With rev-vdW-DF2//r2SCAN+rVV10, we obtain for the reaction [C11H19O2]* + Mo(CO)6 → [C11H19O2]Mo(CO)5* + CO at a full inhibitor layer of 2,2,6,6-tetramethyl-3,5-heptanedione (enol) (bound by Hthd + OH* → C11H19O2* + H2O; 1.8 per nm²) on amorphous Al₂O₃ with 7.2 OH per 100 Å² of surface (1.11 nm² cell) (remark: not checked against measurements; one patch of a glass that a learned potential made; the slab has a lower form) a TS energy relative to separated reactants of 1.59 eV, an activation energy from the adsorbed state of 1.92 eV, a reaction energy from the separated reactants to the adsorbed products of 1.01 eV and a ΔE, separated reactants → separated products of 1.19 eV.
Calculations on the reaction O-H* + Hf(OtBu)4 → O-Hf(OtBu)3* + tBuOH (Hf(OtBu)4 = tetrakis(tert-butoxo)hafnium) at a full inhibitor layer of trimethoxy(propyl)silane (bound by Si(nPr)(OMe)3 + H* → SiC5H13O2* + CH4O; 2.8 per nm²), less one molecule per cell, on amorphous SiO₂ with 4.1 OH per 100 Å² of surface (1.45 nm² cell) with ωB97M-V//r2SCAN+rVV10 (remark: not checked against measurements; one patch of a glass that a learned potential made; the slab has a lower form) yield a TS energy relative to separated reactants of 0.29 eV, a reaction energy from the separated reactants to the adsorbed products of -0.18 eV and a ΔE, separated reactants → separated products of 0.18 eV.
Calculations on the reaction Ru(PhEt)(Et-chd) → Ru(PhEt)* + Et-chd* (Ru(PhEt)(Et-chd) = (1-ethyl-1,4-cyclohexadiene)(ethylbenzene)ruthenium) at a full inhibitor layer of trimethoxy(propyl)silane (bound by Si(nPr)(OMe)3 → SiC6H15O3* + ½ H2; 1.9 per nm²) on bare Ru(0001) (1.57 nm² cell) with r2SCAN+rVV10 (remark: not checked against measurements; a higher saddle may lie on the way; from a constrained structure, not a true saddle; the inhibitors move aside, over an unknown barrier) yield a TS energy relative to separated reactants of 1.90 eV, an activation energy from the adsorbed state of 2.76 eV and a change in transition-state energy on inhibition, inhibited minus uninhibited, most favourable site on each surface of 4.01 eV.
Calculations on the reaction Mo(C6H6)* + H2 → MoH(C6H6·H)* on amorphous Si3N4 with 4.3 NH2 and 4.3 NH per nm², carrying the product of Mo(C6H6)2 → Mo(C6H6)* + C6H6 (1.16 nm² cell) with r2SCAN+rVV10 (remark: not checked against measurements; a lower path may exist; its edge-sharing tetrahedra may be unusually reactive; one patch of a glass that a learned potential made; the precursor's own reaction is doubtful; the slab has a lower form) yield a TS energy relative to separated reactants of 0.70 eV.
With rev-vdW-DF2//r2SCAN+rVV10, we obtain for the reaction Hf(NEtMe)4 → Hf(NEtMe)3* + NEtMe* (Hf(NEtMe)4 = tetrakis(ethylmethylamido)hafnium) at a full inhibitor layer of pyridine (bound by pyridine → C5H4N* + ½ H2; 4.7 per nm²) on W(110) (clean surface) (1.48 nm² cell) (remark: not checked against measurements; from a constrained structure, not a true saddle; the inhibitors move aside, over an unknown barrier) a TS energy relative to separated reactants of 4.92 eV, an activation energy from the adsorbed state of 5.54 eV and a change in transition-state energy on inhibition, inhibited minus uninhibited, most favourable site on each surface of 7.62 eV.
With HSE06-D3(BJ)//r2SCAN+rVV10, we obtain for the reaction O-H* + HfCp(NMe2)3 → O-Hf(C5H5)(NMe2)2* + HNMe2 (HfCp(NMe2)3 = (cyclopentadienyl)tris(dimethylamido)hafnium) at a full inhibitor layer of butyltrihydroxysilane (bound by Si(nBu)(OH)3 + OH* → SiC4H11O3* + H2O; 4.2 per nm²), less one molecule per cell, on amorphous HfO₂ with 6.7 OH per 100 Å² of surface (1.19 nm² cell) (remark: not checked against measurements; a lower path may exist; from a constrained structure, not a true saddle; one patch of a glass that a learned potential made; the reference layer relaxed to a lower form) a TS energy relative to separated reactants of 3.83 eV, an activation energy from the adsorbed state of 4.74 eV and a change in transition-state energy on inhibition, inhibited minus uninhibited, most favourable site on each surface of 5.58 eV.